Computed values

Within PBE+D3(BJ), SnGeSe4 (space group P-3m1) (+4.5% shear strain between [0001] and [1-100]) is found to have a computed band gap of 0.0 eV.
Within LDA, CuGaSiO4 (space group I212121, #24) (under 3 GPa) is found to have an effective mass of electrons of 0.48 m_0.
A free-standing 2D crystal of WReS4 (uniaxial strain ε_xx = +2%, x ∥ shortest lattice vector) was studied in MS2, where its work function φ equals 4.1 eV.
Within MACE-MPA-0 (machine-learned potential), ordered NbAs0.5P0.5 (space group Pc, #7) (+1.5% uniaxial deformation along [001], cell otherwise fixed) is found to have a strain energy per atom of 3.196 meV per atom and an axial stress under uniaxial loading (tensile positive) of 4.048 GPa.
AgZr2 (space group Cmmm, #65) was studied in AM05, where its density of electronic states g(E) within roughly 0.2 eV on either side of the Fermi level equals 1.512 states/eV per atom.
PtCoNiAl (space group P4mm, #99) (fixed TiCoNiAl cell) was studied in PBE, where its density of electronic states g(E) within roughly 0.2 eV on either side of the Fermi level equals 1.059 states/eV per atom, its mean carrier speed at the Fermi energy equals 1.915 10⁵ m/s, its spin polarization near the Fermi level equals -52.17 %, its largest local magnetic moment (spin contribution) equals 1.332 μ_B, its isotropically averaged Drude plasma energy equals 3.789 eV and its free-carrier plasma energy in the ab plane equals 4.121 eV.
HfPtSi (space group F-43m, #216) (fixed HfNiSi cell) was studied in PBEsol, where its computed lowest direct band-gap energy E_dir equals 2.239 eV.
ZrSn3S4Se4 (space group P3m1) (+1.2% biaxial strain in the (0001) plane) was studied in LAK, where its effective mass of electrons equals 0.56 m_0.
Within HSE06, a free-standing 2D crystal of BN is found to have a computed lowest direct band-gap energy E_dir of 6.124 eV.
VNiSi (space group F-43m, #216) was studied in r²SCAN, where its magnetization M equals 0.3 μ_B/atom.
Within rev-vdW-DF2, H2SO3 (space group P1, #1) is found to have a cell volume per atom of 11 Å³ per atom.
Within MACE-MPA-0+D3(BJ) (machine-learned potential), a free-standing 2D crystal of NbOBrI (under an in-plane biaxial strain of +1.5%) is found to have a strain energy per atom of 4.606 meV per atom and a mean in-plane 2D stress (positive = tensile) of 1.348 N/m.